DFT results

## WPd3Cu2 [P4/mmm]
DFT (PBEsol) results
calculated E_g: 0.00 eV

## Ag3C6CdKN6 [P312, No. 149], +1% isotropic strain within the (0001) plane
DFT (PBEsol) results
calculated E_g: 2.26 eV

## Pt5AuP [P4/mmm]
HSE06 hybrid DFT results
calculated E_g: 0.00 eV

## NbPt3 [Pmmn], +0.5% biaxial strain in the (001) plane
MS-PBEl results
calculated E_g: 0.00 eV